First-principles data

Na2ZnSiS4 in I-4 / DD-RSH-CAM with spin-orbit coupling / calculated electronic band gap 5.43 eV
Sc2NiGa in Fm-3m / r²SCAN / magnetic moment 0.00 μ_B/atom